At the r²SCAN+rVV10//rev-vdW-DF2 level, the reaction MoO3* → MoO2* + O* on Mo(110) (remark: this method puts whole depositions too far uphill) shows a ΔrE for separately adsorbed species of -0.90 eV.
According to TASK, interstitial H near the interface of nitrided SiO2 on 4H-SiC(11-20) (1.5 Å into the 4H-SiC from interface 2, bonded to 1 N at charge +1, bonded to 2 Si at charge -1) (remark: one site in one model; a metastable level in HSE06; its depth differs with its charge; the same calculation in HSE06 missed its lab check) has a (0/-1) charge transition level above the VBM of 4H-SiC of 1.71 eV.
At the r²SCAN+rVV10 level, bis(ethylcyclopentadienyl)ruthenium adsorbed on a full inhibitor layer of CF3COOH (bound by CF3COOH → C2O2F3* + ½ H2; 6.1 per nm²) on clean (111) surface of copper (1.48 nm² cell) (remark: the adsorbed precursor is ionized, so this holds only at about one per cell) shows a minimum H(molecule)–F(inhibitor) distance of 2.27 Å, a height of the precursor Ru atom above the topmost heavy atom of the undisturbed layer of 3.6 Å and a net QTAIM (Bader) charge of the adsorbed species of 0.41 e.
According to r2SCAN, slip by 1/3[1-100] on (0001) in BeO (P63mc) (in the glide set, under 3% tensile strain along the plane's normal, counting the work against that constant stress) has a magnitude of the slip displacement vector of 1.554 Å.
At the DLPNO-CCSD(T)/CBS//B3LYP-D4 plus ωB97M-V/SMD solvation level, aq. ClO⁻ oxidation of SiH2(SiH3)-SiH3 (Si-Si bond, Si cluster model) (3 further explicit waters, etchant at 1 mol/L, multistep oxidation) (remark: this method missed its lab check) shows a G_rel of the reactant complex (RC) at 25 °C, with the infinitely separated reactants set to zero of 44.6 kJ mol⁻¹, a Gibbs free energy of the first transition state (Si-O bond formation) relative to the separated reactants at 25 °C of 58.8 kJ mol⁻¹, a ΔG of the adduct intermediate with respect to the separate reactants at 25 °C of 51.1 kJ mol⁻¹, a Gibbs energy of the second transition state relative to the separated reactants (Si-O forms, Si-Si breaks and O-Cl breaks, 25 °C) of 63.4 kJ/mol and a product-complex free energy at 25 °C, referenced to the free reactants of -442.0 kJ mol⁻¹.
According to scalar-relativistic r²SCAN, a neutral Se atom interacting with a neutral Sn atom in vacuum (lowest electronic state found, the interaction energy over the bare nuclei's repulsion) (remark: not checked against measurements) has a screening function at an interatomic distance of 1.3 Å of 0.00268, a screening function at an interatomic distance of 1.4 Å of 0.00183, a screening function at an interatomic distance of 1.5 Å of 0.00120, a screening function at an interatomic distance of 1.6 Å of 0.000723, a screening function at an interatomic distance of 1.8 Å of 9.25e-05 and a screening function at an interatomic distance of 2 Å of -0.000245.
At the r2SCAN level, an O atom (bonded to 1 In, 1 Ga and 1 Zn; 3.80 Å from the defect) at an O vacancy (charge +2; the missing O was bonded to 1 In, 2 Ga and 1 Zn; nearest metals Ga at 2.3 Å, In at 2.4 Å, Ga at 2.5 Å, Ga at 2.8 Å and Zn at 2.9 Å) in InGaZnO4 in the amorphous phase (remark: not checked against measurements; a learned potential made the glass; without the cell's charged background, about 0.2 eV higher per unit of positive charge; with the core hole its sign may differ) shows an initial-state O 1s core-level binding energy shift relative to the O average in the defect-free film of -0.02 eV and a defect-induced initial-state shift in the O 1s binding energy of the same atom of 0.15 eV.
According to ωB97M-V with measured sublimation enthalpies and rev-vdW-DF2's formation energy of the solid, the overall reaction 2 Ni(CO)4(g) + 3 SiH2Cl2(g) → Ni2Si(s) + 2 SiHCl3(g) + 8 CO(g) + 2 H2(g) (remark: this method missed its lab check) has a reaction enthalpy at 298 K of -0.38 eV.
According to LDA, polar orthorhombic ZrO2 (space group Pca2_1) with 6.25% of the cations replaced by Ta and 3.12% of the anions replaced by N (stress-free, one quasi-random Zr30Ta2O62N2 cell, single domain, axis 1 the long one and 3 along the polarization as counted from fluorite) (remark: not checked against measurements) has an elastic constant C11 of 405 GPa, an elastic constant C22 of 399 GPa, an elastic constant C33 of 385 GPa, an elastic constant C23 of 137 GPa, an elastic constant C13 of 129 GPa and an elastic constant C12 of 165 GPa.
At the r²SCAN+rVV10 level, an uncharged 180° domain wall in an SnS-type monolayer of SnTe (started between two rows, two walls per 10 cells) (remark: not checked against measurements; the walls overlap; the wall may be at a saddle, and functionals differ widely) shows a domain wall energy (negative if stripe domains are favored) of 15.64 meV/Å and a polar displacement ratio u_max/u0 (peak between walls over uniform layer) of 0.63.
At the HSE06 on r²SCAN+rVV10 geometries level, layered hexagonal (held flat) GaN with B on 16.7% of the cation sites (clamped to the wurtzite phase's (0001) plane at +1% biaxial strain, one quasi-random Ga40B8N48 cell) (remark: not checked against measurements) shows a relative energy (wurtzite film = 0) of 382.6 meV per formula unit.
At the r2SCAN level, the (110) cubic C surface (Fd-3m) (18.9 Å slab, relaxed in the 1×1 cell, cut between atomic planes 1.26 Å apart, for the C atom 1.05 Å below the outermost atom) shows a vertical shift from the bulk lattice site (positive towards the vacuum) of 0.03 Å, an in-plane displacement from the bulk position of 0.03 Å, a net Bader charge of 0.05 e and a shortest C-C interatomic distance of 1.474 Å.